First-principles data

According to HSE06, Ti on Zr's site next to interstitial F in monoclinic ZrO2 [P21/c] (charge -2, spin 1/2, about C1 symmetry, nucleus: Zr with 7 O at 2.03 to 2.33 Å, 3.74 Å from the atom with the most spin) (remark: hardly checked against measurements for such a metal; the isotropic part is numerically unsure by about 3 MHz; the isotropic part lacks core polarization) has an isotropic component of the ⁹¹Zr hyperfine tensor of -4.62 MHz. At the DD-PBE0 on HSE06 geometries level, a complex of an Al-for-Si substitution and an O-site vacancy in zircon (ZrSiO4) (charge +2, spin 1/2, about C1 symmetry, nucleus: Zr with 8 O at 2.13 to 2.32 Å, 4.73 Å from the atom with the most spin) (remark: the isotropic part is numerically unsure by about 3 MHz; the isotropic part lacks core polarization) shows an isotropic component of the ⁹¹Zr hyperfine tensor of -0.62 MHz. According to DD-PBE0 on HSE06 geometries, C on O's site next to Ta on Hf's site in HfZrO4 [Pc] (polar orthorhombic phase, Hf and Zr in alternate (001) planes, charge 0, spin 1/2, on the O site with 2 Hf and 1 Zr at a mean 2.11 Å, about C1 symmetry, nucleus: Zr with 6 O at 2.04 to 2.30 Å and 1 C at 2.26 Å, 2.26 Å from the atom with the most spin) (remark: hardly checked against measurements for such a metal; this charge is never the stable one; the isotropic part is numerically unsure by about 3 MHz; the isotropic part lacks core polarization) has an isotropic component of the ⁹¹Zr hyperfine tensor of 3.31 MHz. According to HSE06, W on Hf's site next to Zr on Hf's site in monoclinic HfO2 [P21/c] (charge +1, spin 1/2, about C1 symmetry, nucleus: Zr with 7 O at 2.04 to 2.29 Å, part of the defect, 3.45 Å from the atom with the most spin) (remark: hardly checked against measurements for such a metal; the isotropic part is numerically unsure by about 3 MHz; the isotropic part lacks core polarization) has an isotropic component of the ⁹¹Zr hyperfine tensor of -1.57 MHz.